Simulation summary

At the r2SCAN molecular dynamics level, the recoil ejection of OH from the surface of hydroxylated α-Al2O3(0001), with 15.3 bridging OH per nm² (kick along the outward normal to the group OH as a whole, which has 2 O-Al bonds to the surface and whose O lies 0.86 Å below the highest atom, 1.37 nm² cell at 0 K) (remark: not checked against measurements; the fragment may still share charge with the slab where its flight was stopped; the threshold for a recoil of one of its atoms alone could be quite different) shows a threshold recoil energy of 8.49 eV and a ratio of the threshold recoil energy to the frozen-atom removal energy of 1.26.
According to r2SCAN+rVV10//rev-vdW-DF2, the surface reaction SiH4* + Cl* → SiH3* + HCl* on the Si-terminated TaSi2(10-12) surface (remark: the same calculation in rev-vdW-DF2 missed its lab check; only an estimate, as no saddle converged) has an activation barrier from the separately adsorbed reactants of 1.84 eV.